Formula & System & Theory & Remark & Log10 of the net rate per site in s⁻¹, ignoring competing reactions (150 °C) & Log10 of the net rate per site in s⁻¹, ignoring competing reactions (250 °C) & Log10 of the net rate per site in s⁻¹, ignoring competing reactions (350 °C) & Log10 of the net rate per site in s⁻¹, ignoring competing reactions (450 °C) \\
\hline
methylated amorphous SiO2 (a model of SiOCH), with 2.8 Si-CH3 and 1.4 OH per nm², carrying the product of Ru(chd)(CO)3 → Ru(chd)(CO)2* + CO & reaction Ru(chd)(CO)2* + H2 → Ru(chd)(CO)2(H2) (which leaves the surface), 1.45 nm² surface unit cell, gas-phase pressure of 10 Pa & transition-state theory on ωB97M-V//r2SCAN+rVV10 & not checked against measurements; one patch of a glass that a learned potential made; the slab may have a lower form & 0.4 & 1.3 & 1.8 & 2.3 \\